rev-vdW-DF2 run on H adatom on Rh(111) already carrying 9.9 CO species/nm², 1.01 nm² cell finished: d_min(H–Rh), adsorbate H to surface Rh = 1.85 Å